{"compound": "Rh monomer on Ag(100)", "method": "r2SCAN+rVV10", "distance to the closest Ag atom at the energetically most favorable site [Å]": 2.62, "height above the topmost atom of the clean surface at the most stable adsorption site [Å]": 1.51, "Bader charge in the ground-state adsorption site [e]": -0.15, "adatom local spin magnetic moment, magnitude, by Hirshfeld analysis at the energetically most favourable site [μB]": 0.80}